According to DFT-PBEsol, BaHgAs (P6₃/mmc) has a density of 7.809 g/cm³, an avg. NN distance rNN of 3.068 Å, an a of 4.915 Å and an average distance from the Hg site to its 3 nearest neighbors of 2.837 Å.
In the lab, Na2SrSiS4 (trigonal, R3c) shows a density of 2.638 g/cm³ (calculated from X-ray cell). At the DFT (r2SCAN) level, Na₂SrSiS₄ (P4̄2c) shows a density of 2.324 g/cm³, an avg. NN distance rNN of 2.444 Å, an a of 7.222 Å and a unit-cell edge length c of 7.942 Å.
At the DFT-PBEsol level, Hg₃PAs (P6̄m2) shows a density of 9.178 g/cm³, an avg. NN distance rNN of 2.597 Å, an a of 4.283 Å, a unit-cell edge length c of 8.061 Å and a mean first-shell distance at the Hg site of 2.734 Å.
At the DFT-PBEsol level, Al₈NAs₄Sb₃ (P3m1) shows a density of 3.955 g/cm³, an avg. NN distance rNN of 2.411 Å, an a of 4.035 Å, a unit-cell edge length c of 26.64 Å and a mean first-shell distance at the Al site of 2.476 Å.
At the DFT-PBEsol level, Mg₂Co (P6₂22) shows a density of 3.581 g/cm³, an avg. NN distance rNN of 2.612 Å, an a of 5.095 Å, a unit-cell edge length c of 13.31 Å and an average distance from the Co site to its 10 nearest neighbors of 2.628 Å.
According to DFT-PBEsol, Ge₃C₅ (P4̄3m) has a density of 5.653 g/cm³, an avg. NN distance rNN of 1.770 Å, an a of 4.338 Å and an average distance from the Ge site to its 4 nearest neighbors of 1.966 Å.
At the PBE+D3(BJ) level, GaSbSeTe₂ (R3m) shows a density of 6.466 g/cm³, an avg. NN distance rNN of 2.845 Å, an a of 4.051 Å, a unit-cell edge length c of 28.49 Å and an average distance from the Ga site to its 6 nearest neighbors of 2.791 Å.
According to rev-vdW-DF2, BSb (Fmm2) has a density of 4.798 g/cm³, an avg. NN distance rNN of 2.149 Å, an a of 3.749 Å, a b lattice parameter of 7.593 Å, a unit-cell edge length c of 6.447 Å and an average distance from the Sb site to its 3 nearest neighbors of 2.157 Å.
According to DFT-PBEsol, MoWN₂ (Pmm2) has a density of 12.75 g/cm³, an avg. NN distance rNN of 2.161 Å, an a of 2.846 Å, a b lattice parameter of 2.854 Å, a unit-cell edge length c of 4.933 Å and an average distance from the Mo site to its 6 nearest neighbors of 2.186 Å.
According to DFT-PBE, Cu3Au-type La₃In (biaxially strained by +2% in the (110) plane) has a density of 6.574 g/cm³, an avg. NN distance rNN of 3.540 Å, a d_min(La–first shell) of 3.540 Å, a maximum first-shell bond length around lanthanum of 3.662 Å and a strain perpendicular to the (110) plane of -1.409 %.
At the DFT-PBEsol level, BaMgHfZrO6 (Pmmm) shows a density of 6.289 g/cm³, an avg. NN distance rNN of 2.219 Å, an a of 4.108 Å, a b lattice parameter of 5.820 Å, a unit-cell edge length c of 5.824 Å and an average distance from the Mg site to its 12 nearest neighbors of 2.890 Å.
In the lab, CuAl2 (I4/mmm) shows a = 4.04 Å (θ' (tetragonal)). In the lab, CuAl2 (C16, I4/mcm) shows a density of 4.357 g/cm³. According to DFT-PBEsol, CuAl2 (I4/mmm) has a density of 4.556 g/cm³, an avg. NN distance rNN of 2.607 Å, an a of 2.762 Å, a unit-cell edge length c of 11.22 Å and an average distance from the Cu site to its 14 nearest neighbors of 2.834 Å.